Crystal, Space group, Theory, Result
NiMoV2, P4/mmm, r2SCAN meta-GGA, net magnetization 0.4 μB per atom
InY5, P4/mmm, r2SCAN meta-GGA, ΔE_f -0.2 eV per atom
Hg3TlSb2Br3, Pbcm, r2SCAN+SOC, magnitude of the valence-band spin splitting 0.00 meV; valence-band spin-splitting constant 0.00 eV Å; conduction-band spin splitting 0.00 meV; conduction band spin splitting parameter α_c 0.00 eV Å
AgIn8Bi2, C2/m, r2SCAN meta-GGA, 400–700 nm absorption cross section per volume of a sphere in water in the small-particle limit 7.3 μm²/μm³; 700–1350 nm absorption cross section per volume of a sphere in water in the small-particle limit 2.0 μm²/μm³